DFT results

When the initial uptake of bis(ethylcyclopentadienyl)ruthenium after the inhibitor pentanenitrile (100 Pa; a full layer wherever it stays) on bare Ru(0001) versus methylated amorphous SiO$_2$ (SiOCH model) with 2.8 Si-CH$_3$ per nm² and 1.4 OH per nm² (partial pressure of the precursor: 10 Pa) is calculated with transition-state theory on r²SCAN+rVV10 (no better than guessing on published processes) (remark: this method missed its lab check on sticking probabilities; first steps on ideal surfaces, not a film's selectivity; one patch of a glass that a learned potential made; the slab may have a lower form; this approach missed its lab check on selectivity; uptake on Ru(0001) is rough; uptake on SiOCH may be too high), the log10 of the uptake rate ratio of Ru(0001) to SiOCH at 250 °C is 15.3 and the log10 of the uptake rate ratio of Ru(0001) to SiOCH at 350 °C is 12.0.